First-principles data

| Compound | Space group | Method | Formation enthalpy [eV per atom] |
|---|---|---|---|
| LiAgB2Se4 | I-4 | PBEsol | -0.32 |